{"formula": "Ag1 Cu1 Ni2", "sg": "Fm-3m, cubic", "xc": "DFT-PBEsol", "ΔE_f [eV atom⁻¹]": 0.25}
{"formula": "Hf1 S6 Zr2", "sg": "P-3m1, trigonal", "xc": "SevenNet-0 (machine-learned potential)", "ΔE_f [eV atom⁻¹]": -1.39}
{"formula": "aluminum telluride", "case": "2D slab", "xc": "DFT (r2SCAN)", "ΔE_f [eV atom⁻¹]": -0.42}
{"formula": "ScVB4", "sg": "Pmmm", "xc": "MACE-MPA-0 (machine-learned potential)", "ΔE_f [eV atom⁻¹]": -0.79}
{"formula": "Cd1 Pb1 S1 Te1", "sg": "R3m, rhombohedral", "xc": "SCAN", "remark": "doubtful: it includes the strain energy of another functional's geometry", "ΔE_f [eV atom⁻¹]": -0.45}
{"formula": "Al4Se3S", "sg": "P3m1", "xc": "MACE-MPA-0+D3(BJ) (machine-learned potential)", "ΔE_f [eV atom⁻¹]": -0.72}
{"formula": "Sr2ZrPbO6", "sg": "P4/mmm", "xc": "SevenNet-l3i5 (machine-learned potential)", "ΔE_f [eV atom⁻¹]": -2.40}
{"formula": "C1 Ge1 Si1 Sn1", "sg": "P3m1, trigonal", "xc": "DFT-PBE", "ΔE_f [eV atom⁻¹]": 0.41}
{"formula": "O8 Ta1 Ti1 Zr2", "sg": "C2/m, monoclinic", "xc": "DFT (r2SCAN)", "remark": "doubtful: it includes the strain energy of another functional's geometry", "ΔE_f [eV atom⁻¹]": -3.43}
{"formula": "Ga8 N5 P3", "sg": "P3m1, trigonal", "xc": "DFT (r2SCAN)", "ΔE_f [eV atom⁻¹]": -0.37}
{"formula": "Co3 Fe2 Ni3", "sg": "P4mm, tetragonal", "xc": "DFT (LDA)", "remark": "doubtful: it includes the strain energy of another functional's geometry", "ΔE_f [eV atom⁻¹]": -0.02}
{"formula": "Re2S4Cl5", "sg": "P1", "xc": "DFT (LDA)", "remark": "doubtful: it includes the strain energy of another functional's geometry", "ΔE_f [eV atom⁻¹]": -0.52}